Calculated properties

When FeAl2B2 in P4/mbm is calculated with DFT (PBEsol), the mean density of states in a window of roughly ±0.4 eV centred on EF is 0.382 states/eV per atom, the maximum atom-resolved spin moment is 0.000 μ_B and the spin polarization P close to the Fermi level is 0.25 %.
We ran HSE06 hybrid DFT on Ir replacing In (IrIn) in D022 Pd3In (1 in every 8 substituted) and found that its mean density of states in a window of roughly ±0.4 eV centred on EF is 0.409 states/eV per atom.